Calculated properties

crystal, space group, functional, atomic volume [Å3/atom]
triclinic MgGe2O5, P-1, r²SCAN, 10.1